PBEsol predicts that Li2KP [Pmmn] has an elastic Debye temperature of 361.3 K.